Pu2CdK3O9 (Cm, monoclinic) by r²SCAN+U -> volume 15.1 Å³ per atom
RhFeMnGe (Pmn2_1, orthorhombic) by r²SCAN -> magnetic moment 0.00 μB per atom
V3WMo8 (Immm) by r²SCAN -> volume 15.0 Å³ per atom
Zn2IrBa8 (C2/m, monoclinic) by r²SCAN+rVV10 -> elastic constant (C44) 1.5 GPa, elastic constant (C55) 6.5 GPa, elastic constant (C66) 4.8 GPa, elastic constant (C15) 3.6 GPa, elastic constant (C25) 0.6 GPa, elastic constant (C35) -3.4 GPa